Simulation summary

compound & space group & system & functional & result & observed \\
\hline
In2GeS & R-3m & on the lattice of In2SiS & DFT (r2SCAN) & mean nearest-neighbor separation 2.789 Å; mean distance d_avg of the 6 nearest atoms from the Ge site 2.782 Å & - \\
Mg3BN3 & P4/mmm & -3% biaxial strain in the (001) plane, other dimensions held & mBJ & theoretical E_gap 1.38 eV & - \\
Ta2Ca2O7 & C2/m & - & HLE16 & orientationally averaged electronic relative permittivity ε_r,∞ 3.103; static refractive index n(0) averaged over directions 1.761 & - \\
Cd3ZnTe4 & P3m1 & - & PET-OMAD-S+D3(BJ) (machine-learned potential) & B_0 46 GPa & - \\
CdTe & R3m & - & hybrid DFT (HSE06) & theoretical E_g (direct) 1.532 eV & CdTe (F-43m): band gap = 1.45 eV (298 K) \\
AlMg3Ba2 & R-3m & - & DFT-PBEsol & near-Fermi-level density of states (DOS, window half-width ≈ 0.2 eV) 0.836 states/eV per atom; Hill shear modulus 16.41 GPa; aggregate Young's modulus Y (VRH) 41.10 GPa; elastic constant C11 50.47 GPa; elastic constant C12 17.74 GPa; elastic constant C13 15.74 GPa & - \\
Cd2Zn2STe3 & Amm2 & - & hybrid DFT (HSE06) & lattice parameter a 4.378 Å; b lattice parameter 8.676 Å; lattice parameter c 12.44 Å; mass density 5.415 g/cc; mean nearest-neighbor separation 2.583 Å; average nearest-neighbor distance around Te (CN = 4) 2.735 Å & - \\
Zn5HgTe6 & C222 & - & DFT-PBEsol & conduction-band effective mass 0.06 m_0 & - \\
BiCa4Te2I & I4/mmm & - & DFT (r2SCAN) & total (electronic + ionic) dielectric constant 12.6 & - \\
sphalerite ZnTe & - & shear strain of +4.5% between the [001] and [110] directions & DFT (r2SCAN) & mean nearest-neighbor separation 2.628 Å; distance from zinc to the closest atom in its first coordination shell 2.628 Å; maximum first-shell Zn–neighbour separation r_max 2.667 Å & - \\
Au2HgGeS2Te2 & C2 & - & DFT (r2SCAN) & total (electronic + ionic) dielectric constant 13.6 & - \\
TaSeS & P2/m & in the PtSeS lattice & rVV10 & near-Fermi-level density of states (DOS, window half-width ≈ 0.4 eV) 0.671 states/eV per atom & - \\
Cd4MgS2Te3 & R3m & - & hybrid DFT (HSE06) & theoretical E_gap 0.97 eV & - \\
Sr2Au4ZnGaIn2 & C222 & - & DFT-PBEsol & volume 22.7 Å^3/atom & - \\
AlN & F-43m & - & hybrid DFT (HSE06) & theoretical E_gap 4.58 eV & band gap = 5.34 eV (zincblende) \\
Pt2CuAl & Fm-3m & - & DFT (r2SCAN) & formation energy per atom -0.71 eV/atom & - \\